DFT results

formula, symmetry, system, functional, remark, result
GeTe₂(110) surface, I-42d, 8.2-Å-thick slab, HSEsol+SOC, -, IP 4.6 eV
cesium lanthanum lutetium sulfide (Cs₂LaLuS₄), P-3m1, "Hf_La center, 1/4 substitution", r2SCAN+rVV10, -, computed highest occupied to lowest unoccupied eigenvalue gap 0.000 eV
CdHg2STe2, Cmc21, -, Stillinger-Weber (force field), -, modulus of rigidity (Hill average) 19.30 GPa; isotropic Young's modulus in the Voigt–Reuss–Hill (VRH) scheme 51.07 GPa; isotropic Poisson ratio (VRH) 0.323; polycrystalline longitudinal sound velocity 3.191 km/s; aggregate shear-wave velocity VS 1.630 km/s; Debye temperature from elastic constants 174.0 K
magnesium ruthenium palladium germanide (Mg₃RuPd₂Ge₃), P-62m, -, HISS, -, "near-Fermi-level density of states (DOS, window half-width ≈ 0.4 eV) 0.319 states/eV per atom"
zirconium oxide (Zr₂O), -, "(010)-oriented film, thickness of about 8 Å, with substitution of the outermost Zr by Ti", DFT-PBEsol, -, workfunction 3.5 eV
Cd₃Zn₂S₄Te, C2, "Ag_Cd center (site 1 of 3), 1/9 substitution", DFT-PBEsol, -, computed highest occupied to lowest unoccupied eigenvalue gap 0.000 eV
TaRhCoZn, I-4m2, -, DFT-PBEsol, -, "near-Fermi-level density of states (DOS, window half-width ≈ 0.2 eV) 0.367 states/eV per atom; Fermi velocity averaged over the Fermi surface 5.240 10⁵ m/s; modulus of rigidity (Hill average) 87.36 GPa; isotropic Young's modulus in the Voigt–Reuss–Hill (VRH) scheme 233.1 GPa; stiffness matrix element C11 294.9 GPa; stiffness matrix element C12 189.5 GPa"
Ag₂SeO₄, Fddd, "Zn_Ag center, 1/8 substitution", DFT-PBEsol, doubtful: it relaxed to a cell whose proportions differ from the given one's by over 8%, substitution energy -1.2 eV